First-principles data

Crystal, Space group, Theory, Wavelength of the dip in R(λ) [nm], Reflectivity at the bottom of the spectral dip [%]
Ag₄Zn₅Sn, Immm, r2SCAN meta-GGA, 470, 56
SrCa2LaPd, P4/mmm, r2SCAN meta-GGA, 580, 56
La₂Pd₆Ge₃, P6̄2m, r2SCAN meta-GGA, 580, 52
TiMoZn₆, P4/mmm, r2SCAN meta-GGA, 600, 42
Ru₆Al₅As, Immm, r2SCAN meta-GGA, 650, 24
MgZrRhPd, F4̄3m, r2SCAN meta-GGA, 630, 40
Ca₂Ir, I4/mcm, r2SCAN meta-GGA, 470, 39
DyNi₂Ge₂, I4/mmm, r2SCAN meta-GGA, 580, 36
La2Pd2Ga, C2/m, r2SCAN meta-GGA, 440, 41
ordered Sr₀.₅Ca₀.₅LaTe₂, P2/m, r2SCAN+rVV10, 600, 12
Zr2AuIn, I4/mmm, r2SCAN meta-GGA, 570, 41
YHf₄S₈, R3̄m, r2SCAN meta-GGA, 690, 10
K3Sr(BO3)2, P-3m1, r2SCAN meta-GGA, 680, 2
KBaAu2H6, C2/c, r2SCAN meta-GGA, 640, 12
Sr₂RhAg₃Sn₄, P4̄m2, r2SCAN meta-GGA, 480, 40
BaCaZnIn, F4̄3m, r2SCAN meta-GGA, 720, 54
PdInTe₄, C2/m, r2SCAN+rVV10, 480, 57
Ca3Au4In4, Immm, r2SCAN meta-GGA, 490, 52
AcCdSi, Imma, r2SCAN meta-GGA, 460, 44
TaNi₄Ir, F4̄3m, r2SCAN meta-GGA, 420, 56
Ta₄Fe₃, P6/mmm, r2SCAN meta-GGA, 540, 58
AcGa, Cmcm, r2SCAN meta-GGA, 400, 48
BaMg2Ag4Zn, R-3m, r2SCAN meta-GGA, 550, 63
ScTiRh₂, P4/mmm, r2SCAN meta-GGA, 510, 40
La3YSc3Se8, R-3m, r2SCAN+rVV10, 550, 9
LiCu₂Se₂, P3̄m1, r2SCAN meta-GGA, 650, 7
SrPdSb, I41md, r2SCAN+rVV10, 490, 37
HfPdCuZn, F4̄3m, r2SCAN meta-GGA, 500, 26
Pt₂AgIn₄, R3̄m, r2SCAN meta-GGA, 440, 47
Y4GaSiN, Cmcm, r2SCAN meta-GGA, 400, 35
SrLa2B18, P4/mmm, r2SCAN meta-GGA, 710, 7
SrMgIn2Al, I-4m2, r2SCAN meta-GGA, 520, 57